First-principles data

formula  symmetry  system  functional  remark  result
SnFe5(10-10) surface  P-3m1, No. 164  3.5 Å film  HSE06 hybrid DFT  -  theoretical band gap 0.00 eV
CoTiSi  P-62m, No. 189  point defect Ag(Si) (next to 3 Co and 6 Ti), 1 in 9  SOGGA11  doubtful: the average over energy may be far from the value at the Fermi level itself, and can even change the other way  density of states N(E) averaged over approximately EF ± 0.4 eV 0.762 states/eV per atom